* Co₃Se₁₂Ta₄ [P1̄]: HSE06 hybrid DFT calculated monolayer bandgap Eg 0.52 eV
* (101̄0) NdRe₂ surface [P6₃/mmc], outermost layer Nd₂Re, subsurface 2 Re: r2SCAN meta-GGA shift of the outer Nd atoms toward the vacuum, relative to the slab midplane 0.22 angstrom, shift of the outer Re atoms toward the vacuum, relative to the slab midplane -0.41 angstrom
* (010) Al₄GaP₅ surface [Imm2], outermost layer AlP, subsurface AlP and GaP: r2SCAN meta-GGA surface energy γ 1.03 J m-2
* (100) Pt₂S₄Sr surface [P2₁/m], outermost layer S, subsurface S and 2 Pt, from the bulk band edges: HSE06 hybrid DFT CBM depth below vacuum 4.33 eV